{"compound": "β-Si₃N₄", "system": "Sb on the N site (SbN), on the N site with 3 Si neighbours at a mean 1.74 Å, net spin 1 μB at charge +3 and 0 μB at charge +2, in a metastable form at charge +2", "method": "HISS", "remark": "it has rearranged away from the named sites; such barriers missed their lab check, and real ones can be far lower", "classical capture barrier from the configuration-coordinate curves (hole capture at charge +2) [eV]": 0.00, "Marcus capture barrier (hole capture at charge +2) [eV]": 0.00}
{"compound": "Si", "system": "interstitial B atom (Bᵢ), net spin 0 μB at charge +1 and 1 μB at charge 0", "method": "HISS", "remark": "one charge is never the lowest (negative U); the carrier changes its orbital on the way; from an extrapolated curve; such barriers missed their lab check, and real ones can be far lower", "classical capture barrier from the configuration-coordinate curves (electron capture at charge +1) [eV]": 0.13, "Marcus capture barrier (electron capture at charge +1) [eV]": 0.07, "Marcus capture barrier (hole capture at charge 0) [eV]": 0.03}
{"compound": "zinc-blende SiGe", "system": "Co on the Si site (CoSi), an ordered alloy, net spin 2 μB at charge -1 and 3 μB at charge -2", "method": "HISS", "remark": "the carrier changes its orbital on the way; from an extrapolated curve; such barriers missed their lab check, and real ones can be far lower", "classical capture barrier from the configuration-coordinate curves (hole capture at charge -2) [eV]": 0.85}
{"compound": "m-HfO₂", "system": "N on the O site (NO), on the O site with 3 Hf neighbours at a mean 2.08 Å, net spin 1 μB at charge +2 and 0 μB at charge +1, in a metastable form at charge +2", "method": "r2SCAN meta-GGA", "remark": "one charge is never the lowest (negative U); such barriers missed their lab check, and real ones can be far lower", "classical capture barrier from the configuration-coordinate curves (electron capture at charge +2) [eV]": 1.38}
{"compound": "InGaZnO4", "space_group": "P2/m", "system": "Al on Ga's site next to a vacancy of O, with its cations ordered, on the O site with 2 Ga + 2 Zn neighbours at a mean 1.99 Å, net spin 1 μB at charge +1 and 0 μB at charge 0, in a metastable form at charge +1", "method": "HISS", "remark": "one charge is never the lowest (negative U); the pair isn't bound at some charges; such barriers missed their lab check, and real ones can be far lower", "classical capture barrier from the configuration-coordinate curves (electron capture at charge +1) [eV]": 0.00, "Marcus capture barrier (electron capture at charge +1) [eV]": 0.01, "classical capture barrier from the configuration-coordinate curves (hole capture at charge 0) [eV]": 0.40, "Marcus capture barrier (hole capture at charge 0) [eV]": 0.42}
{"compound": "α-Al2O3", "space_group": "R-3c", "system": "Sb on Al's site, net spin 1 μB at charge -3 and 0 μB at charge -4, in a metastable form at charge -4", "method": "r2SCAN meta-GGA", "remark": "one charge is never the lowest (negative U); an unsure charge correction; one charge would lose its carrier to a band; such barriers missed their lab check, and real ones can be far lower", "classical capture barrier from the configuration-coordinate curves (electron capture at charge -3) [eV]": 0.43, "Marcus capture barrier (electron capture at charge -3) [eV]": 0.41}
{"compound": "GaN", "system": "Ga monovacancy (VGa), net spin 2 μB at charge -1 and 1 μB at charge -2", "method": "r2SCAN meta-GGA", "remark": "from an extrapolated curve; such barriers missed their lab check, and real ones can be far lower", "classical capture barrier from the configuration-coordinate curves (hole capture at charge -2) [eV]": 1.18}
{"compound": "monoclinic ZrO₂", "space_group": "P2₁/c, monoclinic", "system": "Os on the Zr site (OsZr), net spin 0 μB at charge -2 and 1 μB at charge -3, in a metastable form at charge -2", "method": "DD-r²SCAN", "remark": "a lower electronic state was found; one charge is never the lowest (negative U); one vibration describes it poorly; such barriers missed their lab check, and real ones can be far lower", "classical capture barrier from the configuration-coordinate curves (electron capture at charge -2) [eV]": 1.61}
{"compound": "4H-SiC", "system": "carbon divacancy (VC–VC), on the quasi-cubic site of C and the quasi-cubic site of C, net spin 1 μB at charge +1 and 0 μB at charge 0", "method": "HSE06 hybrid DFT", "remark": "from an extrapolated curve; such barriers missed their lab check, and real ones can be far lower", "classical capture barrier from the configuration-coordinate curves (electron capture at charge +1) [eV]": 0.45}
{"compound": "bixbyite In₂O₃", "system": "interstitial H atom complexed with an O monovacancy (Hᵢ–V_O), net spin 0 μB at charge +3 and 1 μB at charge +2", "method": "HSE06 hybrid DFT", "remark": "one charge is never the lowest (negative U); the pair isn't bound at some charges; from an extrapolated curve; such barriers missed their lab check, and real ones can be far lower", "classical capture barrier from the configuration-coordinate curves (electron capture at charge +3) [eV]": 0.00, "Marcus capture barrier (electron capture at charge +3) [eV]": 0.00}
{"compound": "β-Ga2O3", "space_group": "C2/m", "system": "interstitial C, net spin 1 μB at charge +1 and 0 μB at charge 0, in a metastable form at charge +1", "method": "HSE06 hybrid DFT", "remark": "one charge is never the lowest (negative U); such barriers missed their lab check, and real ones can be far lower", "classical capture barrier from the configuration-coordinate curves (electron capture at charge +1) [eV]": 0.00, "Marcus capture barrier (electron capture at charge +1) [eV]": 0.00}
{"compound": "AlN", "system": "Cd on the Al site (CdAl), net spin 1 μB at charge 0 and 0 μB at charge -1", "method": "HSE06 hybrid DFT", "remark": "from an extrapolated curve; such barriers missed their lab check, and real ones can be far lower", "classical capture barrier from the configuration-coordinate curves (hole capture at charge -1) [eV]": 0.12}
{"compound": "α-quartz SiO₂", "system": "Mg on the Si site (MgSi), net spin 1 μB at charge +1 and 0 μB at charge 0", "method": "HSE06 hybrid DFT", "remark": "it has rearranged away from the named sites; the same atoms are lower as another defect; such barriers missed their lab check, and real ones can be far lower", "classical capture barrier from the configuration-coordinate curves (hole capture at charge 0) [eV]": 0.00, "Marcus capture barrier (hole capture at charge 0) [eV]": 0.01}
{"compound": "Ge", "system": "substitutional Cr atom (CrGe), net spin 3 μB at charge -1 and 4 μB at charge -2", "method": "HSE06 hybrid DFT", "remark": "the carrier changes its orbital on the way; this level is far from its measurements; such barriers missed their lab check, and real ones can be far lower", "classical capture barrier from the configuration-coordinate curves (electron capture at charge -1) [eV]": 0.01, "Marcus capture barrier (electron capture at charge -1) [eV]": 0.01, "Marcus capture barrier (hole capture at charge -2) [eV]": 1.03}